Calculated properties

Task: estimate the r²SCAN result for diffusion of the pair of substitutional Nb and a vacancy on Al sites along the Σ5 (310)[001] symmetric tilt grain boundary in CsCl-type IrAl (remark: not checked against measurements).
Answer: segregation energy from the same defect in bulk IrAl (negative if bound) -1.51 eV